According to r2SCAN meta-GGA, the Co-Ni compound Co5Ni2 in No. 12 has a mean specific surface energy of the Wulff polyhedron of 2.375 J m-2, a flatness of the Wulff polyhedron of 1.01, an elongation of the Wulff shape of 1.01, an equilibrium morphology sphericity of 0.93 and an energy of formation for a particle 5 nanometres in size of 0.207 eV atom⁻¹.
At the r2SCAN meta-GGA level, a (10-4)-oriented surface of barium gallium oxide Ba6Ga2O in No. 14 shows an E_ad (intact NH3, r2SCAN) of -0.61 eV.
According to r2SCAN meta-GGA, the zinc zirconium nitride ZnZr6N3 in No. 11 has a magnetization M of 0.00 Bohr magnetons per atom.
According to HSE06 hybrid DFT, ordered Sr0.9375Ca0.0625SnO3 in No. 121 has a computed E_gap of 3.57 eV.
According to r2SCAN+rVV10, the Y-Mg-Pt compound YMg2Pt in No. 63 has an elongation of the Wulff shape of 1.06, a flatness of the Wulff polyhedron of 1.019, a largest {hkl} Wulff area fraction of 18 %, a mean specific surface energy of the Wulff polyhedron of 1.24 J m-2, an energy of formation for a particle 5 nanometres in size of -0.529 eV atom⁻¹ and an equilibrium morphology sphericity of 0.96.
According to r2SCAN meta-GGA, GaLi5Ge2O8 in No. 9 has a magnetization M of 0.00 Bohr magnetons per atom.
At the r2SCAN+rVV10 level, a (301)-oriented S8O surface in No. 29 shows a specific surface energy of 0.17 J m-2.
According to r2SCANh, Al8Ga7Ag16TlS32 in No. 82 has a computed E_gap of 2.40 eV.
At the HSE06 with spin-orbit coupling level, the indium tin selenide In2SnSe4 in No. 62 shows a computed E_gap of 1.04 eV.
At the r2SCAN meta-GGA level, the zirconium boride Zr2B in No. 166 shows a density ρ of 6.28 g cm⁻³, an energy relative to the most stable decomposition products of 32 meV atom⁻¹, a cohesion energy of 6.36 eV atom⁻¹ and a DOS(E_F) of 0.53 per eV per atom.
According to r2SCAN+rVV10, the mercury cadmium ruthenium selenide Hg24Cd7RuSe32 in No. 1 has a density ρ of 7.47 g cm⁻³, an energy relative to the most stable decomposition products of 66 meV atom⁻¹, a cohesion energy of 2.18 eV atom⁻¹ and a DOS(E_F) of 0.06 per eV per atom.
According to DD-RSH-CAM with spin-orbit coupling, MgSiAsP in I212121 has a computed DD-RSH-CAM direct–fundamental gap difference E_g,dir − E_g of 0.00 eV.
As measured, CdIn2Se4 (α) has a band gap of 1.51 eV (300 K, indirect, unpolarized, absorption). According to HSE06 hybrid DFT, spinel CdIn2Se4 in Fd-3m has a computed E_gap of 1.14 eV.
According to r2SCAN+rVV10, a (010)-oriented Al2BeSiN4 surface in No. 7 has a specific surface energy of 2.08 J m-2.
In the lab, Mg2Si (Fm-3m) shows a band gap of 0.77 eV (cubic). According to HISS, antifluorite Mg2Si has a computed bandgap energy E_g from HISS of 0.72 eV and a computed excess of the smallest direct bandgap over the fundamental bandgap at the HISS level of 2.19 eV.
According to r2SCAN+rVV10, a (102)-oriented surface of lanthanum palladium antimonide LaPd2Sb2 in No. 129 has a specific surface energy of 1.09 J m-2.
According to r2SCAN meta-GGA, the Co-Al compound Co2Al3 in No. 139 has a current spin polarization P (majority minus minority) of 0.00 %, a ħω_p (minimum over directions) of 1.48 eV, a largest principal value of the plasma frequency tensor of 4.43 eV, a product of bulk resistivity and electron mean free path of 20.5 10⁻¹⁶ Ω m², a ρλ figure of merit along the optimum axis of 15.1 10⁻¹⁶ Ω m² and a (ρλ)_max (worst axis) of 75.3 10⁻¹⁶ Ω m².
According to r2SCAN meta-GGA, the barium silver tin sulfide BaAg2SnS4 in No. 152 has a magnetization M of 0.00 Bohr magnetons per atom.
At the r2SCAN meta-GGA level, Ti12Ge6Si6B in Pm (no spin) shows a density ρ of 5.26 g cm⁻³, a cohesion energy of 5.18 eV atom⁻¹ and a DOS(E_F) of 0.372 per eV per atom.
At the G0W0 with spin-orbit coupling level, the thallium vanadium selenide Tl3VSe4 in No. 217 shows a computed E_gap of 2.38 eV.
According to r2SCAN meta-GGA, the rubidium yttrium oxide RbY3O5 in No. 62 has a compression modulus of 70 GPa.
According to HSE06, as a correction to r2SCAN+rVV10, a (110)-oriented ordered Sn0.5Ge0.5O2 surface in No. 65 (remark: from the mean of two faces 0.4 eV apart; about 0.7 eV less on a face of like energy) has a HSE06 ionisation potential (IP) of 9.17 eV and an E_vac − E_CBM (HSE06, most stable face) of 6.12 eV.
At the r2SCAN meta-GGA level, TiNiSi-type NiMnGe shows a formation energy of -0.32 eV atom⁻¹.
According to r2SCAN meta-GGA, the Fe-Co-Ga compound FeCo6Ga3 in No. 160 has a formation energy of -0.17 eV atom⁻¹.